First-principles data

Ga2ZnON2 (P3m1), temperature: 300 by r2SCAN+rVV10 → phonon thermal conductivity along the c axis at 300 K from r2SCAN Boltzmann transport calculations 33.63 W/(m·K)
BaCaAg4 (P6/mmm), (10-12) surface by r2SCAN → surface energy per unit area 0.61 J m⁻²
Fe9Sc2Ho (R-3m) by r2SCAN → formation enthalpy -0.09 eV atom⁻¹
Al2In2ZnHg3Cs4Te12 (C2) by r2SCAN → κL along a at 300 K (BTE, r2SCAN) 0.29 W/(m·K), b-axis lattice thermal conductivity at 300 K from the Boltzmann transport equation with r2SCAN 0.26 W/(m·K), phonon thermal conductivity along the c axis at 300 K from r2SCAN Boltzmann transport calculations 0.15 W/(m·K), phonon mean free path at which the normalized cumulative κL reaches 0.5 (BTE with r2SCAN, T = 300 K) 23.9 nm, directionally averaged lattice thermal conductivity κl at 300 K for a monoisotopic composition (Peierls–Boltzmann equation, r2SCAN) 0.23 W/(m·K), 4ph scattering rate Γ_4ph normalised by the total rate for heat-carrying modes at 300 K (BTE with r2SCAN force constants) 23.1 %
RuCrV4 (Cmmm) by r2SCAN → magnetization M 0.00 Bohr magnetons per atom
Zr4O5N2 (C2/c) by r2SCAN → volumetric mass density 5.76 g/cm3, cohesive energy 7.31 eV atom⁻¹
weberite-type La3TaO7 (Cmcm) by r2SCAN → formation enthalpy -3.65 eV atom⁻¹
HfLaSi4C2N5 (Cmc21) by r2SCAN → magnetization M 0.00 Bohr magnetons per atom
K2(NO3)(N3) (Pca21) by r2SCAN+rVV10 → volumetric mass density 2.29 g/cm3, energy relative to competing phases 75 meV/atom, cohesive energy 4.00 eV atom⁻¹
AgCuAsP3 (P21), temperature: 600, bands: hse06, carriers: holes, doping: 19 by AMSET without the carriers' screening of phonons (r2SCAN's bands fitted to HSE06's, with spin-orbit coupling) → AMSET hole drift mobility at T = 600 K 197 cm² V⁻¹ s⁻¹, second-best-axis μp at 600 K computed with AMSET 222 cm² V⁻¹ s⁻¹, Fröhlich scattering fraction for holes in the impurity-free crystal at 600 K 57 %, polar optical phonon scattering rate of holes in the pure crystal at 600 K 9.2 per ps, hole mobility at p = 10¹⁹ cm⁻³ and 600 K (AMSET) 111 cm² V⁻¹ s⁻¹, hole conductivity σp from AMSET (10¹⁹ holes/cm³, 600 K) 177 S/cm
Al2Ca2O5 (Ima2) by r2SCAN → formation enthalpy -3.31 eV atom⁻¹ [observed: Al2Ca2O5 (amorphous): formation enthalpy -695 kcal/mol, or -3.35 eV/atom (298 K, glass)]
Fe3Al2B2 (P2/m) by r2SCAN → B0 183 GPa
TaLuC2 (R-3m) by G0W0 from r2SCAN → hot-electron lifetime at 2 eV (G0W0) 14.7 fs, G₀W₀ IMFP for 2 eV electrons 8.8 nm, G₀W₀ IMFP for 5 eV electrons 2.3 nm, G0W0 hole lifetime at 2 eV 10.5 fs, inelastic mean free path (IMFP) of 2 eV holes from G₀W₀ 4.8 nm
ZnSb3O8 (Immm) by r2SCAN, from the Fermi surface → ⟨ωp⟩ 3.19 eV
Bi2TiO5 (Cmc21) by r2SCAN → volumetric mass density 7.30 g/cm3, energy relative to competing phases 14 meV/atom, cohesive energy 5.00 eV atom⁻¹
Tc2Mo3Si3 (Ibam), spin-orbit: if heavy by isotropic Eliashberg theory in r2SCAN → Tc (isotropic Migdal–Eliashberg) 11.9 K